Simulation summary

Ga2AlAs3 in Cm
functional: MACE-MPA-0 (machine-learned potential)
arithmetic mean of the Voigt and Reuss shear moduli: 32.58 GPa
isotropic Young's modulus in the Voigt–Reuss–Hill (VRH) scheme: 84.93 GPa

RuIrO4 in Cmmm
functional: MACE-MPA-0 (machine-learned potential)
arithmetic mean of the Voigt and Reuss shear moduli: 83.52 GPa
isotropic Young's modulus in the Voigt–Reuss–Hill (VRH) scheme: 225.8 GPa
ν (Hill average): 0.352
polycrystalline P-wave velocity: 6.383 km/s
shear sound speed (polycrystalline): 3.051 km/s
elastic-constant Debye temperature TD: 459.0 K

LiPSe2 in Cc
functional: PET-MAD-S 1.6 (machine-learned potential)
arithmetic mean of the Voigt and Reuss shear moduli: 15.24 GPa
isotropic Young's modulus in the Voigt–Reuss–Hill (VRH) scheme: 36.92 GPa
maximum zone-centre phonon frequency ω_max of the modelled cell: 399.0 cm-1
ν (Hill average): 0.211
polycrystalline P-wave velocity: 3.349 km/s
shear sound speed (polycrystalline): 2.027 km/s

ordered InP0.5As0.5 in Ima2
functional: MACE-MPA-0 (machine-learned potential)
arithmetic mean of the Voigt and Reuss shear moduli: 24.26 GPa
isotropic Young's modulus in the Voigt–Reuss–Hill (VRH) scheme: 64.22 GPa
maximum zone-centre phonon frequency ω_max of the modelled cell: 304.3 cm-1
configurational energy (R3m ordering taken as zero): -2.421 meV/atom
ν (Hill average): 0.324
HV (empirical estimate): 3.663 GPa